Calculated properties

## BaMgCu5P2 [P4/mmm, No. 123]
DFT-PBEsol results
cell volume per atom: 16.3 Å3/atom

## Ge3SiC2 [Imm2]
LAK results
DOS near E_F (about ±0.2 eV): 0.208 states/eV per atom

## In4GaP2As3 [Cm]
DFT (r2SCAN) results
cell volume per atom: 26.1 Å3/atom

## MoCl6 [P-31m, No. 162], P = 0.5 GPa
rev-vdW-DF2 results
average electron effective mass: 0.83 m_e